Cu3Fe(PO4)4 in Pm by r²SCAN+U → nearest neighbours (P–O) 1.50 Å, nearest neighbours (Cu–O) 1.80 Å, nearest neighbours (Fe–O) 1.92 Å
C14H12F2O8Zn in No. 15 by r²SCAN+rVV10 → nearest neighbours (H–O) 0.98 Å, nearest neighbours (H–C) 1.08 Å, nearest neighbours (C–O) 1.25 Å, nearest neighbours (C–F) 1.36 Å, nearest neighbours (C–C) 1.37 Å, nearest neighbours (Zn–O) 1.96 Å
FeLi4SbPo2O12 in No. 1 by DFT-r2SCAN → nearest neighbours (Fe–O) 1.92 Å, nearest neighbours (Li–O) 1.93 Å, nearest neighbours (Sb–O) 1.95 Å, nearest neighbours (Po–O) 1.99 Å
Cs2LiVCl6 (cesium lithium vanadium chloride) in No. 164 by r²SCAN+U+rVV10 → nearest neighbours (V–Cl) 2.40 Å, nearest neighbours (Li–Cl) 2.51 Å, nearest neighbours (Cs–Cl) 3.57 Å
EuMnOSe in Cmc21 by DFT-r2SCAN → nearest neighbours (Mn–O) 1.96 Å, nearest neighbours (Eu–O) 2.41 Å, nearest neighbours (Mn–Se) 2.58 Å
C12H12NaO12Tb in C2221 by r²SCAN+rVV10 → nearest neighbours (H–O) 0.97 Å, nearest neighbours (H–C) 1.08 Å, nearest neighbours (C–O) 1.25 Å, nearest neighbours (C–C) 1.38 Å, nearest neighbours (Tb–O) 2.29 Å, nearest neighbours (Na–O) 2.31 Å
WCs2Br4Cl2 in No. 12 by r²SCAN+U+rVV10 → nearest neighbours (W–Cl) 2.38 Å, nearest neighbours (W–Br) 2.57 Å, nearest neighbours (Cs–Br) 3.65 Å
NaAg2SnCl8 (sodium silver tin chloride) in No. 10 by r²SCAN+rVV10 → nearest neighbours (Sn–Cl) 2.42 Å, nearest neighbours (Ag–Cl) 2.50 Å, nearest neighbours (Na–Cl) 2.66 Å